Calculations on TS-4 in the aqueous HF2⁻ etching of V2O5, modelled as V-O bond cleavage in the VO(OH)2-OVO(OH)2 cluster (3 further explicit waters, etchant at 1 mol/L, a path on which the metal first binds the new group; at this point: V-O breaks) with ωB97M-V/SMD//B3LYP-D4 yield a V-O Wiberg bond order (bond to the leaving group) of 0.13, a q_IAO(central V) of 1.51 e and an IAO-derived partial atomic charge on the O being displaced of -0.79 e.